At the DFT-PBEsol level, a neutral O vacancy (V_O) (next to 2 Ge and 1 Sn) in SnGeO₄ (No. 31) (calculated in a cell of 24 atoms) shows a calculated maximum gap around the Fermi energy of 0.812 eV and a calculated E_gap (HOMO-LUMO) of 0.812 eV. At the rSCAN level, a two-dimensional (2D) nanosheet of silicon disulfide (No. 137) (2-layer-thick film) shows an EA of 3.9 eV. According to DFT (LDA), the Ga₂AlP₃(112̄0) surface (No. 156) (7.8 Å thick film) (remark: doubtful: it includes the strain energy of another functional's geometry) has a γ_surf of 1.0 J/m^2. According to DFT-PBE, the europium monosulfide(001) surface (No. 225) (11.4 Å thick film) (remark: doubtful) has a N(E) within ~0.2 eV of E_F of 0.090 states/eV per atom and a spin polarization near the Fermi level of 93.35 %. At the DFT-r2SCAN level, the Cu₃Al(100) surface (No. 59) (8.3 Å thick film) shows a ⟨d_NN⟩ of 2.530 Å, a slab thickness d between the centres of the outermost atoms of 6.423 Å and a closest atom–atom distance of 2.523 Å. At the DFT-PBE level, a Pb-on-Al substitution (Pb_Al) in AgCuNiAl (No. 216) (1-in-8 replacement) shows a N(E) within ~0.4 eV of E_F of 0.414 states/eV per atom. According to DFT-PBEsol, a neutral Te-on-Cr antisite (Te_Cr) (6-fold site) in a sheet of VCr₂SeSTe₄ (calculated in a cell of 27 atoms) (remark: not the ground state; doubtful) has a thickness d from the bottommost to the topmost atom of 3.937 Å, a mean outward NN displacement Δr around the defect of 0.228 Å and a largest displacement of a host atom of 0.508 Å. According to DFT-PBE, the (001) surface of NaTmO2 (I41/amd) (5.1 Å film) has an IP of 4.2 eV. At the DFT-PBE level, the InAl₂AsSb₂(112̄0) surface (No. 156) (6.6 Å thick film) shows a γ_surf of 0.5 J/m^2. At the PBE+D3(BJ) level, a two-dimensional (2D) nanosheet of VSnSe₄ (No. 10) (2-layer-thick film) shows a N(E) within ~0.2 eV of E_F of 0.480 states/eV per atom, a spin polarization near the Fermi level of 54.15 % and a maximum spin magnetic moment on a single atom of 0.969 Bohr magnetons. According to DFT-r2SCAN, GaAlAsSb (No. 6) has a calculated maximum gap around the Fermi energy of 0.520 eV and a calculated E_gap (HOMO-LUMO) of 0.520 eV. At the DFT (LDA) level, the (0001) surface of Au2InGa2 (P63/mmc) (12.8 Å film) (remark: doubtful: it includes the strain energy of another functional's geometry) shows a γ_surf of 1.0 J/m^2.